crystal & symmetry & functional & distance to the next valence band [eV] \\
\hline
Rb$_2$YAcSe$_4$ (rubidium yttrium actinium selenide) & P2/m & r²SCAN+rVV10 & 0.00 \\
NaBaCuO$_2$ (sodium barium copper oxide) & P2/c & r²SCAN & 0.00 \\
C$_{15}$H$_{13}$FN$_2$O & C2 & r²SCAN+rVV10 & 0.00 \\
vacancy-ordered double perovskite cesium titanium(IV) chloride & - & r²SCAN+rVV10 & 0.00 \\